First-principles data

Task: estimate the transition-state theory on PBEsol result for Cl_1 on Ti(0001) (remark: the same calculation in r2SCAN+rVV10 missed its lab check on barriers; the program warned about an electronic state).
Answer: rate per path of hopping in the easiest direction (25 °C) 3.8e+10 s⁻¹ and rate per path of hopping in the easiest direction (100 °C) 9.5e+10 s⁻¹

Q: What does r2SCAN on HSE06 geometries give for an interstitial N atom in bixbyite indium oxide (charge +1, spin 1, about C1 symmetry, nucleus: In with 6 O at 2.09 to 2.36 Å and 1 N at 2.33 Å, 2.33 Å from the atom with the most spin)?
A: The quadrupole coupling eQVzz/h of ¹¹⁵In is 132 MHz and the net spin on the atom (in its Voronoi cell) is 0.010 electrons.

Task: estimate the optB88-vdW//rev-vdW-DF2 result for the reaction CH3C(CH)CH2* + O* → CH3C(CH)CH* + OH* on Mo(110) (remark: the same calculation in rev-vdW-DF2 missed its lab check).
Answer: activation barrier from the separately adsorbed reactants 1.33 eV

Task: estimate the r²SCAN result for Cu interstitial in a-HfO₂ (for q = 0, averaged over cells with only the lowest-energy site of each counted) (remark: this method missed its lab check; a learned potential made the glass; charge or spin leaves the guest in some cells).
Answer: distance from Cu to its nearest atom 1.96 Å

Task: estimate the HSE06 on r2SCAN geometries result for an O atom (bonded to 2 In, 1 Ga and 1 Zn; 2.68 Å from the defect) at an O vacancy (charge +2; the missing O was bonded to 1 In and 2 Ga; nearest metals In at 2.1 Å, Ga at 2.6 Å, Ga at 2.7 Å, Zn at 3.2 Å and In at 3.3 Å) in amorphous multicomponent oxide with In, Ga and Zn cations in a mole ratio of 2:1:1 (remark: such values missed their lab check; a learned potential made the glass).
Answer: quadrupole coupling C_Q of ¹⁷O -2.80 MHz

Task: estimate the HSE06 ΔSCF on r2SCAN+rVV10 geometries result for a surface O atom (bonded to Si, and to Zr of the adsorbate; 0.4 Å below the adsorbate-free surface's top heavy atom) beside the adsorbed product of the step O-H* + Zr(NMe2)4 → O-Zr(NMe2)3* + HNMe2 on α-cristobalite SiO2(101) with 4.9 single silanols per nm² (coverage 0.61 per nm²) (remark: its lab check passed, but had no case like this; the product may have lower forms).
Answer: core-level O 1s binding energy (from the vacuum level of the adsorbate-free surface, calibrated to one measured line) 536.22 eV and core-level O 1s binding-energy shift (relative to the substrate's own line) -1.73 eV

Task: estimate the PBEsol result for Ru(0001) with Co in a quarter of its top layer (remark: the added element's arrangement is assumed).
Answer: d-band centre of top-layer Co relative to the Fermi level -1.23 eV and d-band centre of top-layer Ru relative to the Fermi level -1.48 eV

Task: estimate the TASK on r2SCAN geometries result for SiC (polytype 3C, space group F-43m, dopant Sn, Si-site dopant occupancy 6.25%, concentration 3.0×10²¹ cm⁻³) (periodically doped with neutral impurities, r2SCAN cell parameters from before doping, excluding SOC) (remark: not checked against measurements).
Answer: band velocity relative to the undoped band's (corrected for the array's band folding, conduction band, at the level that one electron per dopant would reach) 0.99, spectral weight kept by the unfolded band (conduction band, at the level that one electron per dopant would reach) 97 %, share of the band on Sn (conduction band, at the level that one electron per dopant would reach) 7.8 % and share of the band on the replaced atom before doping (conduction band, at the level that one electron per dopant would reach) 4.7 %